According to PBEsol, the band of the bend of OH bonded to Si (the higher in wavenumber of 2 such; one mode per cell) at the reacting site after the step O-HfI3* + NH3 → O-HfI2(NH2)* + HI (earlier: HfI4 binds at O-H and loses I as HI) on α-cristobalite SiO2(101) with 4.9 single silanols per nm² (1.6 nm² cell) (remark: such values missed their lab check in r2SCAN+rVV10; another conformer than in r2SCAN+rVV10; the product may have lower forms) has a harmonic wavenumber of 1176 cm-1.